First-principles data

formula	symmetry	system	functional	remark	top zone-centre optical mode [cm^-1]
Ge2NiCl6	#147	-	r2SCAN+rVV10	without LO-TO splitting	311
BaCdBO3F	P-6	on the lattice of BaZnBO3F	r2SCAN+D3(BJ)-ATM	without LO-TO splitting	1314
Cu2K6IBr3	#5	-	HSE06	without LO-TO splitting	127
Pb3SnS3Se	#160	-	MACE-MPA-0 (machine-learned potential)	without LO-TO splitting	247
Ag2H6N2IBr	#6	-	r²SCAN	without LO-TO splitting	3510
Al3BN2P2	P-4m2	-	HSE06	without LO-TO splitting	747
W4MoTa3	#123	-	PBEsol	without LO-TO splitting	255
Sc2S	#129	-	MACE-MPA-0 (machine-learned potential)	without LO-TO splitting	313
Sr4S3Se	#221	-	LDA	without LO-TO splitting	209
Co2RuFeZr2Sc2	#107	-1.2% equibiaxial strain in (001)	r²SCAN	without LO-TO splitting	307
Al3Ga2O8	#12	-1% equibiaxial strain in (010)	r²SCAN	without LO-TO splitting	799
TiSnSi2O7	#5	-	PBEsol	without LO-TO splitting	983
InCuSr2O3S	#129	+0.8% equibiaxial strain in (001)	PBEsol	without LO-TO splitting	628
ε-titanium monoxide	-	-	GFN1-xTB (tight binding)	without LO-TO splitting	480
Pt2Co	#71	-	PBEsol	without LO-TO splitting	197
LuFrO2	#194	-	HSE06	without LO-TO splitting	475
PdSr2O4	#65	-	PBEsol	without LO-TO splitting	497
Ca4OS3	#31	+1.2% shear, axes [100] and [010]	HSE06	without LO-TO splitting	378
Pt5Mn	#65	-	r²SCAN	without LO-TO splitting	216
VMoCr2N4	#156	-	PBEsol	without LO-TO splitting	639
TiHfN2	#141	-	PBEsol	without LO-TO splitting	565
NiSe6Br2	P-1	-	rVV10	without LO-TO splitting	290
L12 Rh3Zr	#221	-	PBEsol	without LO-TO splitting	216
PdNb2	#140	using the Nb2Ni cell parameters	PBEsol	without LO-TO splitting	407
hcp titanium	-	-	HSE06	without LO-TO splitting	176
TaB	Cmcm	+0.8% biaxial strain in the (001) plane	r²SCAN	without LO-TO splitting	622
CdRb2F4	#139	-	PBEsol	without LO-TO splitting	409
Ga3MgBa	#119	-	HSE06	without LO-TO splitting	228
VTiHfN3	#156	-0.8% equibiaxial strain in (0001)	PET-OMat-S (machine-learned potential)	without LO-TO splitting	562
ZnRb2H4	#139	-	HSE06	without LO-TO splitting	1082
Ti3MnFe2	P4/mmm	at 2 GPa	PBEsol	without LO-TO splitting	375
NaCsTe	#187	-	PET-OMAD-S (machine-learned potential)	without LO-TO splitting	185